First-principles data

HSEsol predicts that the (110) W4Ir5Zn surface in P4/mmm, #123 (thickness t = 7.8 Å) has a calculated band gap of 0.00 eV.
HSE12s+SOC gives a (110) film of ScPt2In (thickness of about 7 Å, with substitution of the outermost In by Cd) (remark: doubtful) a WF of 4.52 eV.
DFT (LDA) gives the (100) Sn2HgBi2 surface in P-1, #2 (thickness t = 4.4 Å) (remark: doubtful) a WF of 4.16 eV.
DFT-PBEsol gives Hf3Cu4Si4 in C2/m, #12 a N(E) within ~0.4 eV of EF of 0.392 states/eV per atom.
PBEsol+DMFT gives the Au_{Co} defect in Ti2IrCo in R-3m, #166 (1 out of 8) a maximum dynamically screened moment of a d shell in the paramagnetic state of 0.929 μ_B and a max. d-shell μ_inst of 1.606 μ_B.
DFT-HSE06 predicts that Fe4Ni5 in I4/mmm, #139 has a magnetic moment per atom of 1.82 Bohr magnetons per atom.
MS-PBEl predicts that Ga5N3As2 in C2 has a volume per atom of 15.4 Å3/atom.
BEEF-vdW predicts that Cl substituting for S (site 1 of 7) in Nb2Mo2S7Se in P3m1 (1 in 21) has a N(E) within ~0.4 eV of EF of 0.348 states/eV per atom.
r2SCAN+rVV10 predicts that a sheet of RhTeCl in C2/m, #12 (3L) has an electron affinity (EA) of 4.46 eV.
DFT-r2SCAN predicts that the (010) Bi3AsSe3 surface in P21/m, #11 (thickness t = 4.2 Å) has a specific surface energy of 0.23 J/m2.
PET-OMat-S (machine-learned potential) predicts that Nb3WS8 in R-3m (remark: doubtful: it includes the strain energy of another functional's geometry) has a ΔHf of -0.86 eV per atom.
HISS+SOC gives the (100) TaW3 surface in Immm, #71 (thickness t = 9.5 Å) (remark: doubtful: it includes the strain energy of another functional's geometry) a specific surface energy of 4.49 J/m2.
MACE-MPA-0 (machine-learned potential) predicts that the As_{Sn} defect (site 3 of 6) in SiSn in Pm, #6 (1 out of 12) has a substitutional energy of -0.42 eV.
DFT-HSE06 gives the (100) surface of InAlBP3 in Pmn21 (11.1 Å film) an ionisation energy of 5.71 eV.
DFT-PBEsol gives RhPt4Al5 in P4/m, #83 a wavenumber of the lowest-lying optical phonon at the Brillouin zone centre (negative if imaginary) of 39.15 cm^-1.
r2SCAN+D3(BJ)+SOC gives the Ga_{In} defect in LaPd9In2 in P4/mmm, #123 (1 out of 4) a N(E) within ~0.4 eV of EF of 0.584 states/eV per atom.
r2SCAN+SOC gives the B_{C} defect in V4AlC2 in Cmcm, #63 (1 out of 12) (remark: doubtful: it includes the strain energy of another functional's geometry) a substitutional energy of 0.66 eV.
DFT-r2SCAN predicts that the Si_{Ga} defect in a sheet of Mn2Ga2Se5 (Si doping level: 25%) (remark: not the ground state; doubtful) has a WF of 3.85 eV.
DFT-HSE06 predicts that the (001) surface of TlCl in Fm-3m (15.8 Å film) has a mean nearest-neighbor separation of 3.124 Å, a vertical distance between the film's topmost and bottommost nuclei of 12.96 Å and a shortest interatomic distance of 3.083 Å.
DFT-HSE06 gives the Ga_{In} defect (site 1 of 2) in HgIn2Se2Te2 in C2, #5 (1 out of 10) a substitutional energy of 0.00 eV.
DFT-r2SCAN predicts that the (110) Pb5S3Se2 surface in I4/mmm, #139 (thickness t = 9.0 Å) has a specific surface energy of 0.29 J/m2.
PET-MAD-S 1.6 (machine-learned potential) predicts that PtSbAs in P213, #198 has a wavenumber of the lowest-lying optical phonon at the Brillouin zone centre (negative if imaginary) of 79.57 cm^-1.
DFT-HSE06 gives the (10-10) Ag5Al surface in P-62m, #189 (thickness t = 8.6 Å) a calculated band gap of 0.00 eV.
DFT (LDA) gives BaAuGe in P213, #198 a N(E) within ~0.4 eV of EF of 0.486 states/eV per atom.